{"compound": "Ti4CN", "space_group": "Cmmm, orthorhombic", "system": "(100) slab, 7.1 Å thick layer", "method": "DFT (PBEsol)", "work function [eV]": 3.12}
{"compound": "SiS2", "system": "Cl substituting for S in a sheet, 1 in 24", "method": "PBE+D4", "work function [eV]": 3.78}
{"compound": "Nb-W compound NbW", "space_group": "Cmme, orthorhombic", "system": "(010) slab, 6.9 Å thick layer", "method": "DFT (PBEsol)", "work function [eV]": 4.45}
{"compound": "Mn2Sb", "space_group": "P4/nmm", "system": "(100) surface, 9.7 Å film", "method": "DFT (PBEsol)", "remark": "not the ground state; doubtful: the cells may differ in a second way, such as a distortion that only some of them made, so their differences needn't come from the stated change", "work function [eV]": 4.26}